Simulation summary

Formula, Symmetry, System, Functional, Remark, Result
Td-TaIrTe4, -, "two-dimensional (2D) nanosheet, 1 ML", PET-OMat-S+D3(BJ) (machine-learned potential), -, formation enthalpy -0.21 eV per atom
L12 Pd3Au, -, "neutral palladium-site vacancy, 32-site supercell, μ_Au at the Au-rich limit", r2SCAN, doubtful, formation energy 1.05 eV
AgPtGa8, C222, -, PET-OMat-S (machine-learned potential), -, formation enthalpy -0.13 eV per atom
Al2NP, P3m1, "(11-20) face, film thickness 10.5 Å", PBE, -, γ_surf 0.17 J/m^2